DFT results

## Sr2FeH6 in Fm-3m
r2SCAN meta-GGA results
net magnetization: 0.0 μB/atom

## MgIn3 intermetallic in Pm-3m, #221
r2SCAN meta-GGA results
mass per unit volume: 6.30 g/cm^3
E_compound − E_competing phases: 15 meV/atom
E_coh: 2.30 eV per atom
density of states at the Fermi energy: 0.32 per eV per atom

## ZnGeAsP in I212121, #24
HSE06 hybrid DFT results
ΔHf: -0.2 eV per atom

## palladium silver germanide (Pd7Ag4Ge6) in Im-3m, #229
a learned potential, Reuss's bound at 300 K, on a structure that the potential relaxed and DFT didn't results
bulk modulus in the Reuss approximation at 300 K computed with a machine-learned force field: 132.8 GPa

## hexagonal WO3 in P6/mmm, #191
r2SCAN+U results
ΔHf: -2.2 eV per atom
experiment: WO3 (P21/c): formation enthalpy -200.84 kcal/mol (298 K, yellow form)

## MgB2C2 in Pnnm, #58
HSE06 hybrid DFT results
calculated minimum direct band gap: 2.62 eV

## calcium titanium oxide (CaTiO3) in Pnma, #62
DFT-LDA results
net magnetization: 0.0 μB/atom

## LuAlC in Cmcm
r2SCAN+rVV10 results
atomic volume: 15 Å³/atom

## magnesium lead arsenide (MgPb2As2) in R-3m, #166
r2SCAN+rVV10 results
net magnetization: 0.0 μB/atom

## magnesium cobalt oxide (Mg3Co2O6) in C2/m, #12, non-spin-polarized
r2SCAN meta-GGA results
mass per unit volume: 4.55 g/cm^3
E_coh: 5.08 eV per atom

## potassium sodium vanadium oxide (K2NaVO4) in P21/m, #11
r2SCAN meta-GGA results
mass per unit volume: 2.78 g/cm^3
E_compound − E_competing phases: -12 meV/atom
E_coh: 4.73 eV per atom

## Ca7Hg5O6Br12 in Pm
r2SCAN+rVV10 results
maximum Brillouin figure of merit n⁷p²/(ρv): 789.3 10⁻⁹ m² s/kg
pressure coefficient of the mean refractive index: 23.18 10⁻³ per GPa
maximum stress-optic coefficient: 31.4 per TPa
maximum acousto-optic figure of merit M2 for longitudinal waves: 33.02 10⁻¹⁵ s³/kg

## LaBi2O3Cl3 in P21/m
r2SCAN+D4 results
net magnetization: 0.0 μB/atom

## BaNdO4B in R32, #155
r2SCAN meta-GGA results
static εr: 23

## indium molybdenum selenide (InMo3Se3) in P63/m, #176
r2SCAN+rVV10 results
mass per unit volume: 6.92 g/cm^3
E_coh: 4.61 eV per atom

## tantalum thallium phosphide (TaTlP2) in I4/mcm, #140
r2SCAN+rVV10 results
mass per unit volume: 7.39 g/cm^3
E_compound − E_competing phases: 591 meV/atom
E_coh: 4.44 eV per atom
density of states at the Fermi energy: 0.09 per eV per atom